Simulation summary

HSE06 gives Rb2K2CdP2 (R-3m) a theoretical energy gap of 1.39 eV.
HSE06 gives ZnInPS (R3m) a formation energy per atom of -0.59 eV/atom.